DFT results

crystal & symmetry & system & theory & remark & electron affinity [eV] \\
\hline
BaCO$_3$(100) surface & C2/m & 13.5 Å film & DFT-PBEsol & - & 1.41 \\
ordered PtTe$_{1.25}$S$_{0.75}$ & - & freestanding sheet & HSE06@PBE & doubtful & 3.97 \\
alpha-PtO2 & P-3m1 & sheet, 5 layers & PBE+D3(BJ) & - & 5.56 \\
GaBP$_2$(11$\bar{2}$0) surface & P3m1 & 5.3 Å film & DFT-PBE & - & 5.21 \\
As4S3Se3 & Cm & sheet, 3 layers & PBE+D3(BJ) & doubtful & 4.21 \\
WSSe & - & freestanding sheet & DFT-PBE & doubtful & 4.14 \\
Sn$_2$GeSSe$_5$ & Cm & freestanding sheet, 1 layer & PBEsol+D3(BJ) & doubtful & 5.34 \\
PbCl2-type CaF$_2$(010) surface & - & 7.3 Å film & PBE+D3(BJ) & - & 1.41 \\
InAlSbBi(11$\bar{2}$0) surface & R3m & 4.6 Å film & DFT-PBE & - & 3.72 \\
sinoite (Si$_2$N$_2$O) & - & (010) surface plane, 11.1 Å film & DFT-PBEsol & - & 3.10 \\
PbSiC$_2$(11$\bar{2}$0) surface & P6$_3$mc & 3.4 Å film & DFT-PBE & - & 4.22 \\
In$_2$AlAs$_2$Sb(100) surface & Imm2 & 6.5 Å film & PBE+D3 & - & 4.54 \\